4 ML MoSe2 film with an AbA-CaC-AbA-BcB stacking pattern, site order: bottom to top, uppercase = anion by rev-vdW-DF2 with spin-orbit coupling (remark: not checked against measurements) => contribution of layer 1 from the bottom to the conduction band minimum 16 %, contribution of layer 2 from the bottom to the conduction band minimum 46 %, contribution of layer 3 from the bottom to the conduction band minimum 30 %, contribution of layer 4 from the bottom to the conduction band minimum 8 %
4-layer stack of H-MoTe2 in AbA BcB CbC BcB stacking, site order: bottom to top, uppercase = anion by r2SCAN+rVV10 (remark: not checked against measurements) => contribution of layer 1 from the bottom to the conduction band minimum 15 %, contribution of layer 2 from the bottom to the conduction band minimum 33 %, contribution of layer 3 from the bottom to the conduction band minimum 37 %, contribution of layer 4 from the bottom to the conduction band minimum 15 %